{"compound": "orthorhombic strontium stannate", "space_group": "#62", "system": "lithium at the strontium position", "method": "r2SCAN with HSE06 band edges", "unpaired electrons (charge +1)": 0.00, "unpaired electrons (charge 0)": 1, "unpaired electrons (charge -1)": 0.00}
{"compound": "monoclinic Sr2ZnSbP", "space_group": "#11", "system": "missing zinc atom", "method": "r2SCAN+rVV10 with HSE06 band edges", "remark": "further charges may be stable", "unpaired electrons (charge +2)": 0.00, "unpaired electrons (charge 0)": 0.00, "unpaired electrons (charge -1)": 1, "unpaired electrons (charge -2)": 0.00}
{"compound": "hexagonal K6Na3GaSb4", "space_group": "#194", "system": "manganese at the gallium position", "method": "r2SCAN+rVV10 with HSE06 band edges", "unpaired electrons (charge +1)": 3, "unpaired electrons (charge 0)": 4, "unpaired electrons (charge -1)": 5}
{"compound": "trigonal selenium", "system": "antimony at a substitutional site", "method": "r2SCAN+rVV10 with HSE06 band edges", "remark": "further charges may be stable", "unpaired electrons (charge 0)": 1, "unpaired electrons (charge -1)": 0.00}
{"compound": "orthorhombic LaOS", "space_group": "#64", "system": "carbon at the oxygen position", "method": "r2SCAN with HSE06 band edges", "remark": "further charges may be stable", "unpaired electrons (charge 0)": 2, "unpaired electrons (charge -1)": 1, "unpaired electrons (charge -2)": 0.00}
{"compound": "tetragonal AgGaGeS4 (AGGS)", "space_group": "#82", "system": "gallium antisite on the silver site", "method": "r2SCAN with HSE06 band edges", "remark": "further charges may be stable", "unpaired electrons (charge +2)": 0.00, "unpaired electrons (charge +1)": 1, "unpaired electrons (charge 0)": 0.00}
{"compound": "clinopyroxene ZnSiO3", "space_group": "C2/c", "system": "Li on Zn's site, site 4e at 0 0.77 0.25", "method": "r2SCAN with HSE06 band edges", "remark": "further charges may be stable", "unpaired electrons (charge 0)": 1, "unpaired electrons (charge -1)": 0.00}
{"compound": "tetragonal Sr2TiO3F2", "space_group": "#129", "system": "oxygen antisite on the fluorine site, site 2c at 0.25 0.25 0.56", "method": "r2SCAN with HSE06 band edges", "remark": "further charges may be stable", "unpaired electrons (charge 0)": 1, "unpaired electrons (charge -1)": 0.00}
{"compound": "2H-aluminum nitride", "system": "platinum in an interstitial position", "method": "r2SCAN with HSE06 band edges", "remark": "further charges may be stable", "unpaired electrons (charge -2)": 0.00}
{"compound": "AgZn2AlS4", "space_group": "I-42m", "system": "N on S's site", "method": "r2SCAN with HSE06 band edges", "remark": "further charges may be stable", "unpaired electrons (charge 0)": 1, "unpaired electrons (charge -1)": 0.00}
{"compound": "ZrRhSb", "space_group": "F-43m", "system": "C on Sb's site", "method": "r2SCAN with HSE06 band edges", "remark": "further charges may be stable", "unpaired electrons (charge +3)": 0.00, "unpaired electrons (charge +1)": 0.00, "unpaired electrons (charge 0)": 1, "unpaired electrons (charge -1)": 0.00}
{"compound": "monoclinic CaLaAgTe3", "space_group": "#11", "system": "silver antisite on the calcium site", "method": "r2SCAN+rVV10 with HSE06 band edges", "remark": "further charges may be stable", "unpaired electrons (charge 0)": 1, "unpaired electrons (charge -1)": 0.00}
{"compound": "orthorhombic Sr3AlSb3", "space_group": "#64", "system": "cobalt at the aluminum position", "method": "r2SCAN+rVV10 with HSE06 band edges", "unpaired electrons (charge +1)": 3, "unpaired electrons (charge 0)": 4, "unpaired electrons (charge -1)": 3}
{"compound": "cubic ordered Ba0.25Sr0.75F2", "space_group": "#221", "system": "yttrium at the strontium position", "method": "r2SCAN with HSE06 band edges", "remark": "further charges may be stable", "unpaired electrons (charge +1)": 0.00, "unpaired electrons (charge 0)": 1}
{"compound": "tetragonal ordered BeSn0.5Si0.5As2", "space_group": "#82", "system": "beryllium antisite on the silicon site", "method": "r2SCAN with HSE06 band edges", "remark": "further charges may be stable", "unpaired electrons (charge -1)": 1, "unpaired electrons (charge -2)": 0.00}
{"compound": "tetragonal BaAg2O2", "space_group": "#141", "system": "nitrogen at the oxygen position", "method": "r2SCAN with HSE06 band edges", "unpaired electrons (charge +1)": 2, "unpaired electrons (charge 0)": 1, "unpaired electrons (charge -1)": 0.00}
{"compound": "molybdenite (molybdenum disulphide)", "space_group": "#194", "system": "palladium at the molybdenum position", "method": "r2SCAN+rVV10 with HSE06 band edges", "unpaired electrons (charge +1)": 1, "unpaired electrons (charge -1)": 1, "unpaired electrons (charge -2)": 0.00}
{"compound": "4H-tin(IV) sulfide", "space_group": "#186", "system": "phosphorus at the sulfur position, site 2a at 0 0 0.12", "method": "r2SCAN+rVV10 with HSE06 band edges", "remark": "further charges may be stable", "unpaired electrons (charge +3)": 0.00, "unpaired electrons (charge 0)": 1, "unpaired electrons (charge -1)": 0.00}
{"compound": "tetragonal AgCu2PSe4", "space_group": "#121", "system": "nickel at the copper position", "method": "r2SCAN with HSE06 band edges", "unpaired electrons (charge +1)": 2, "unpaired electrons (charge 0)": 1, "unpaired electrons (charge -1)": 0.00}
{"compound": "cubic lanthana", "space_group": "#206", "system": "yttrium at the lanthanum position, site 8a at 0 0 0", "method": "r2SCAN with HSE06 band edges", "unpaired electrons (charge +2)": 0.00, "unpaired electrons (charge +1)": 1, "unpaired electrons (charge 0)": 0.00}
{"compound": "orthorhombic SrCa2Te3", "space_group": "#71", "system": "nitrogen at the tellurium position, site 4j at 0.5 0 0.17", "method": "r2SCAN+rVV10 with HSE06 band edges", "unpaired electrons (charge +2)": 1, "unpaired electrons (charge +1)": 0.00, "unpaired electrons (charge 0)": 1, "unpaired electrons (charge -1)": 0.00}
{"compound": "tetragonal Ag2ZnSnS4 (silver zinc tin sulfide)", "space_group": "#82", "system": "manganese at the tin position", "method": "r2SCAN with HSE06 band edges", "remark": "further charges may be stable", "unpaired electrons (charge +1)": 2, "unpaired electrons (charge 0)": 3, "unpaired electrons (charge -1)": 4, "unpaired electrons (charge -2)": 5}
{"compound": "triclinic Cd2B2O5 (cadmium pyroborate)", "space_group": "#2", "system": "fluorine at the oxygen position, site 2i at 0.26 0.29 0.52", "method": "r2SCAN with HSE06 band edges", "unpaired electrons (charge +1)": 0.00, "unpaired electrons (charge 0)": 1, "unpaired electrons (charge -1)": 0.00}
{"compound": "MgCd3Te4", "space_group": "I-42m", "system": "Mg vacancy", "method": "r2SCAN+rVV10 with HSE06 band edges", "remark": "further charges may be stable", "unpaired electrons (charge +2)": 0.00, "unpaired electrons (charge 0)": 0.00, "unpaired electrons (charge -1)": 1, "unpaired electrons (charge -2)": 0.00}